DFT results

r2SCAN+rVV10 predicts that RbScS2 (R-3m) has a bulk modulus of 55 GPa.
r2SCAN+D4 gives BiAsTe3 (#62) a bulk modulus of 23 GPa.
DFT-r2SCAN gives θ-dinickel silicide a bulk modulus of 228 GPa. When Ni2Si (Pbnm, Pnma) is measured, the bulk modulus is 147 GPa (third-order Birch-Murnaghan fit to 75 GPa, X-ray diffraction).
DFT-r2SCAN predicts that TiTa4W3 (#47) has a bulk modulus of 228 GPa.
DFT-r2SCAN gives MnIr8As23 (Pm) a bulk modulus of 138 GPa.
DFT-r2SCAN predicts that Fe3GaSi2 (#19) has a bulk modulus of 173 GPa.
DFT-r2SCAN gives CCOC (#139) a bulk modulus of 57 GPa.
r2SCAN+rVV10 predicts that Li2CdGe (Fm-3m) has a bulk modulus of 47 GPa.
r2SCAN+D4 predicts that zirconium trisulphide (#11) has a bulk modulus of 39 GPa.
DFT-r2SCAN predicts that Ca2AuGa7 (#99) has a bulk modulus of 68 GPa.
r2SCAN+rVV10 predicts that Hg8Zn3CoSe12 (#1) has a bulk modulus of 58 GPa.
r2SCAN+rVV10 gives Mg6GeO8 (#225) a bulk modulus of 154 GPa.
DFT-r2SCAN gives La2Ni3Ge (#166) a bulk modulus of 104 GPa.
DFT-r2SCAN gives HfSi (Cmcm) a bulk modulus of 161 GPa.
DFT-r2SCAN gives CoNiAl2 (#123) a bulk modulus of 178 GPa.
DFT-r2SCAN gives Y2PdIn (#225) a bulk modulus of 78 GPa.
DFT-PBEsol gives Th2Tl (I4/mcm) a bulk modulus of 75 GPa.
r2SCAN+rVV10 gives Zn3MnS4 (P3m1) a bulk modulus of 76 GPa.
r2SCAN+U gives In3CrF6 (#31) a bulk modulus of 20 GPa.
DFT-r2SCAN gives ikunolite (Bi4S3) a bulk modulus of 23 GPa.
DFT-r2SCAN predicts that chalcopyrite magnesium silicon diphosphide has a bulk modulus of 79 GPa.
r2SCAN+rVV10 gives BaCe2O4 (Pnma) a bulk modulus of 93 GPa.
DFT-r2SCAN predicts that GaAsO2 (P63/mmc) has a bulk modulus of 164 GPa.
DFT-r2SCAN gives m-Ni4B3 a bulk modulus of 234 GPa.